MACE-MPA-0 (machine-learned potential) run on cubic CaPtPdIn(110) surface (F-43m), 4.7 Å film finished: γ_surf = 0.6 J m-2
r2SCAN run on tetragonal Y2Au2Sn (P42/mnm) finished: cell volume per atom = 23 Å³/atom
PBEsol+SOC run on tetragonal TmCo2Ge2 (I4/mmm) finished: net magnetization = 0.2 Bohr magnetons per atom
optB88-vdW run on TiPdNi2Ge2 (P4mm) finished: density of states within about 0.4 eV of the Fermi energy = 0.931 states/eV per atom, spin polarization near EF = -0.56 %, highest spin magnetic moment among all atomic sites = 0.030 μ_B
HSE06 run on monoclinic ordered CdS0.2Te0.8 (Cm), antimony incorporated on the tellurium sublattice (site 2 of 2), 1 in 12 finished: calculated maximum gap around the Fermi energy = 1.088 eV, calculated HOMO-LUMO energy gap ΔEHL = 0.000 eV
BLYP run on orthorhombic SrTi2Nb2O6 (Cmmm) finished: calculated HOMO-LUMO energy gap ΔEHL = 0.000 eV
PET-OMat-S (machine-learned potential) run on vanadium aluminium carbide MAX phase, magnesium incorporated on the vanadium sublattice, 1 in 16 finished: ΔE_sub = 2.1 eV
PBEsol run on tetragonal TaNi7As2 (I4/mmm), neutral antisite tantalum on the nickel sublattice (12-fold site), 50-atom cell finished: density of states within about 0.4 eV of the Fermi energy = 0.614 states/eV per atom
PET-OMAD-S (machine-learned potential) run on tetragonal Sn3Sb2As (I4/mmm) finished: ΔEf = 0.0 eV atom⁻¹
AM05 run on trigonal LaLuO3 (lanthanum lutetium oxide) (P3m1) finished: cell volume per atom = 14 Å³/atom
PBEsol run on tetragonal SrNi4P2(001) surface (P42/mnm), 5.2 Å film (remark: doubtful) finished: density of states within about 0.2 eV of the Fermi energy = 0.869 states/eV per atom
BLYP run on tetragonal RuIr2NiAl4(110) surface (P4mm), 8.4 Å film finished: workfunction = 4.3 eV
HSE12s run on monoclinic ordered VSnS1.5Se2.5 (Cm), two-dimensional (2D) nanosheet, 2 layers finished: calculated VBM–CBM gap = 0.0 eV
r2SCAN run on tetragonal ordered CdSe0.5Te0.5 (P4/nmm) finished: cell parameter a = 4.176 Å, lattice constant c = 11.81 Å, theoretical density = 6.955 g/cm^3, average nearest-neighbor distance = 2.829 Å, shortest interatomic distance d_min = 2.765 Å
HSE06 run on CuInSeS (Cc) finished: electron effective mass m* = 0.12 mₑ
AM05 run on monoclinic FeCuPd8Pt (Cm) (remark: doubtful: it includes the strain energy of another functional's geometry) finished: ΔE_mix vs. C2/m Fe2Pd8Pt and C2/m Cu2Pd8Pt = -5.975 meV/atom